melt-quenched amorphous InGaZnO₄ (quench rate 270 K/ps), In atom (with a share of the trapped electrons; neighbours O at 2.11, 2.15, 2.17 and 2.18 Å; nearest metal Ga at 3.03 Å; 1.98 Å from the defect) at an O vacancy (charge 0; the missing O was bonded to 2 In and 1 Ga; nearest metals Ga at 1.7 Å, In at 2.0 Å, In at 2.5 Å, Zn at 2.9 Å and In at 3.0 Å) by LAK on r2SCAN geometries (remark: such values missed their lab check, which had only other elements; a learned potential made the glass) → quadrupole coupling C_Q of ¹¹⁵In -112 MHz, field-gradient asymmetry η 0.62